First-principles data

| Formula | System | Theory | Remark | Result |
|---|---|---|---|---|
| amorphous In-Ga-Zn oxide (In:Ga:Zn = 2:1:2) | Ga atom (with a share of the trapped electrons; neighbours O at 1.86, 1.87 and 1.96 Å; nearest metal Zn at 2.47 Å; 4.33 Å from the defect) at an O vacancy holding one H (charge -1; as H on metal; the missing O was bonded to 2 In and 2 Zn; nearest metals Zn at 2.0 Å, In at 2.1 Å, In at 2.3 Å, Zn at 2.4 Å and Ga at 2.7 Å) | DFT-r2SCAN | such values missed their lab check; a learned potential made the glass; it may ionize in a larger cell; metals trap two of the electrons, and in HSE06 such forms are almost never as stable as charge +1 | ⁷¹Ga NMR quadrupolar coupling parameter C_Q -26.6 MHz; quadrupolar asymmetry parameter ηQ 0.73 |
| amorphous InGaZnO_x (In/Ga/Zn molar ratio 2/1/1) | Ga atom (bonded to 6 O at 1.87 to 2.13 Å), defect-free, quenched sample 4 | r²SCAN with semicore states | such values missed their lab check; a learned potential made the glass | ⁷¹Ga NMR quadrupolar coupling parameter C_Q -17.4 MHz |
| reduced-density amorphous InGaZnO₄ (ρ = 4.75 g cm⁻³) | Ga atom (bonded to 5 O at 1.86 to 2.17 Å), defect-free, quenched sample 7 | r²SCAN with semicore states | such values missed their lab check; a learned potential made the glass | ⁷¹Ga NMR quadrupolar coupling parameter C_Q 15.6 MHz |
| amorphous Ga2O3 | Ga atom (bonded to 4 O and 1 H; to 4 O without the defect; 1.85 Å from the defect) at interstitial H (charge -1; as H on metal; nearest metals Ga at 1.6 Å, Ga at 1.9 Å, Ga at 2.8 Å, Ga at 2.9 Å and Ga at 2.9 Å) | LAK on r²SCAN geometries | such values missed their lab check; a learned potential made the glass; usually not the lowest form at this charge; the sign means little, as η is near 1 | ⁷¹Ga NMR quadrupolar coupling parameter C_Q 10.0 MHz |
| amorphous InGaZnO_x (In/Ga/Zn molar ratio 2/2/1) | Ga atom (bonded to 5 O at 1.84 to 2.11 Å), defect-free, quenched sample 5 | LAK on r²SCAN geometries | such values missed their lab check; a learned potential made the glass; the sign means little, as η is near 1 | ⁷¹Ga NMR quadrupolar coupling parameter C_Q 27.5 MHz |
| In-Ga-O in the amorphous phase (In:Ga at. ratio 1:5) | Ga atom (bonded to 6 O; 3.66 Å from the defect) at an O vacancy holding one H (charge -1; as H on metal; the missing O was bonded to 1 In and 3 Ga; nearest metals Ga at 1.5 Å, Ga at 2.1 Å, Ga at 2.1 Å, In at 2.3 Å and In at 3.5 Å) | DFT-r2SCAN | such values missed their lab check; a learned potential made the glass; metals trap two of the electrons, and in HSE06 such forms are almost never as stable as charge +1 | ⁷¹Ga NMR quadrupolar coupling parameter C_Q -16.3 MHz; quadrupolar asymmetry parameter ηQ 0.70 |
| In-Ga-O in the amorphous phase (In:Ga at. ratio 1:1) | Ga atom (bonded to 4 O; 2.80 Å from the defect) at an O vacancy holding one H (charge +1; as H on metal; the missing O was bonded to 1 In and 2 Ga; nearest metals Ga at 1.7 Å, In at 2.2 Å, Ga at 2.8 Å, In at 3.4 Å and Ga at 3.6 Å) | LAK on r²SCAN geometries | such values missed their lab check; a learned potential made the glass; includes a lasting rearrangement of the glass | ⁷¹Ga NMR quadrupolar coupling parameter C_Q -27.5 MHz |
| amorphous Ga-Zn oxide (Ga:Zn = 1:1) | Ga atom (bonded to 4 O; 3.27 Å from the defect) at an O vacancy holding one H (charge -1; as H on metal; the missing O was bonded to 2 Ga and 1 Zn; nearest metals Ga at 1.9 Å, Zn at 1.9 Å, Ga at 2.4 Å, Zn at 3.2 Å and Ga at 3.3 Å) | LAK on r²SCAN geometries | such values missed their lab check; a learned potential made the glass; metals trap two of the electrons, and in HSE06 such forms are almost never as stable as charge +1 | ⁷¹Ga NMR quadrupolar coupling parameter C_Q 13.5 MHz |
| Ga-Zn-O in the amorphous phase (Ga:Zn at. ratio 5:1) | Ga atom (bonded to 5 O; 3.27 Å from the defect) at an O vacancy holding one H (charge -1; as H on metal; the missing O was bonded to 3 Ga; nearest metals Ga at 1.6 Å, Ga at 1.8 Å, Ga at 2.1 Å, Ga at 3.4 Å and Ga at 3.4 Å) | HSE06 on r²SCAN geometries | such values missed their lab check; a learned potential made the glass; metals trap two of the electrons, and in HSE06 such forms are almost never as stable as charge +1; the sign means little, as η is near 1 | ⁷¹Ga NMR quadrupolar coupling parameter C_Q 12.5 MHz |
| In-Ga-O in the amorphous phase (In:Ga at. ratio 1:2) | Ga atom (bonded to 5 O; 3.54 Å from the defect) at an O vacancy (charge +2; the missing O was bonded to 1 In and 2 Ga; nearest metals In at 1.9 Å, Ga at 2.0 Å, Ga at 2.1 Å, In at 3.3 Å and In at 3.4 Å) | DFT-r2SCAN | such values missed their lab check; a learned potential made the glass; includes a lasting rearrangement of the glass; the sign means little, as η is near 1 | ⁷¹Ga NMR quadrupolar coupling parameter C_Q -27.2 MHz; quadrupolar asymmetry parameter ηQ 0.92 |
| amorphous InGaZnO_x (In/Ga/Zn molar ratio 1/1/2) | Ga atom (neighbours O at 1.83, 1.84 and 1.85 Å; H at 1.62 Å; nearest metal Ga at 3.08 Å; 1.62 Å from the defect) at an O vacancy holding one H (charge -1; as H on metal; the missing O was bonded to 2 Ga and 1 Zn; nearest metals In at 1.8 Å, Zn at 2.1 Å, Ga at 2.7 Å, In at 3.0 Å and Ga at 3.1 Å) | HSE06 on r²SCAN geometries | such values missed their lab check; a learned potential made the glass; it may ionize in a larger cell; metals trap two of the electrons, and in HSE06 such forms are almost never as stable as charge +1 | ⁷¹Ga NMR quadrupolar coupling parameter C_Q -13.9 MHz; quadrupolar asymmetry parameter ηQ 0.52 |
| amorphous InGaZnO_x (In/Ga/Zn molar ratio 1/3/2) | Ga atom (bonded to 4 O at 1.80 to 1.88 Å) (the lower in coupling of 2 such), defect-free, quenched sample 4 | HSE06 on r²SCAN geometries | such values missed their lab check; a learned potential made the glass | ⁷¹Ga NMR quadrupolar coupling parameter C_Q -11.9 MHz |
| amorphous In-Ga oxide (In:Ga = 3:1) | Ga atom (bonded to 5 O at 1.84 to 2.07 Å), defect-free, quenched sample 2 | LAK on r²SCAN geometries | such values missed their lab check; a learned potential made the glass | ⁷¹Ga NMR quadrupolar coupling parameter C_Q -15.5 MHz |
| In-Ga-O in the amorphous phase (In:Ga at. ratio 2:1) | Ga atom (bonded to 4 O; 3.95 Å from the defect) at an O vacancy (charge 0; the missing O was bonded to 3 In and 1 Ga; nearest metals In at 1.7 Å, In at 2.0 Å, Ga at 2.2 Å, In at 2.7 Å and Ga at 3.3 Å) | LAK on r²SCAN geometries | such values missed their lab check; a learned potential made the glass; includes a lasting rearrangement of the glass | ⁷¹Ga NMR quadrupolar coupling parameter C_Q -14.1 MHz |
| amorphous InGaZnO_x (In/Ga/Zn molar ratio 1/2/1) | Ga atom (bonded to 4 O; 3.37 Å from the defect) at an O vacancy (charge 0; the missing O was bonded to 3 Ga; nearest metals Ga at 1.5 Å, Ga at 1.7 Å, Ga at 2.6 Å, Ga at 3.4 Å and Zn at 3.4 Å) | LAK on r²SCAN geometries | such values missed their lab check; a learned potential made the glass | ⁷¹Ga NMR quadrupolar coupling parameter C_Q -18.6 MHz |
| amorphous In-Ga-Zn oxide (In:Ga:Zn = 2:3:1) | Ga atom (bonded to 5 O; 2.66 Å from the defect) at interstitial H (charge +1; as a hydroxyl; nearest metals Ga at 2.4 Å, Ga at 2.7 Å, In at 2.7 Å, Zn at 2.8 Å and Ga at 2.9 Å) | DFT-r2SCAN | such values missed their lab check; a learned potential made the glass | ⁷¹Ga NMR quadrupolar coupling parameter C_Q -22.6 MHz; quadrupolar asymmetry parameter ηQ 0.08 |
| amorphous InGaZnO_x (In/Ga/Zn molar ratio 4/2/3) | Ga atom (bonded to 4 O; 2.86 Å from the defect) at interstitial H (charge -1; as H on metal; nearest metals In at 1.9 Å, In at 1.9 Å, Ga at 2.8 Å, Ga at 2.9 Å and In at 3.2 Å) | HSE06 on r²SCAN geometries | such values missed their lab check; a learned potential made the glass; usually not the lowest form at this charge | ⁷¹Ga NMR quadrupolar coupling parameter C_Q -16.9 MHz |
| amorphous InGaZnO_x (In/Ga/Zn molar ratio 3/1/2) | Ga atom (bonded to 5 O; 3.03 Å from the defect) at an O vacancy (charge 0; the missing O was bonded to 2 In, 1 Ga and 1 Zn; nearest metals Ga at 1.5 Å, In at 1.9 Å, Zn at 2.0 Å, In at 2.6 Å and Ga at 3.0 Å) | LAK on r²SCAN geometries | such values missed their lab check; a learned potential made the glass | ⁷¹Ga NMR quadrupolar coupling parameter C_Q 11.4 MHz |
| Ga-Zn-O in the amorphous phase (Ga:Zn at. ratio 1:5) | Ga atom (bonded to 4 O at 1.83 to 1.90 Å) (the lower in coupling of 2 such), defect-free, quenched sample 2 | r²SCAN with semicore states | such values missed their lab check; a learned potential made the glass; the sign means little, as η is near 1 | ⁷¹Ga NMR quadrupolar coupling parameter C_Q -12.1 MHz |
| amorphous In-Ga-Zn oxide (In:Ga:Zn = 1:3:6) | Ga atom (bonded to 4 O; 3.96 Å from the defect) at an O vacancy holding one H (charge -1; as H on metal; the missing O was bonded to 1 In, 1 Ga and 1 Zn; nearest metals Ga at 2.1 Å, Zn at 2.3 Å, Zn at 3.1 Å, In at 3.4 Å and Zn at 3.5 Å) | HSE06 on r²SCAN geometries | such values missed their lab check; a learned potential made the glass; it may ionize in a larger cell; metals trap two of the electrons, and in HSE06 such forms are almost never as stable as charge +1 | ⁷¹Ga NMR quadrupolar coupling parameter C_Q -19.3 MHz |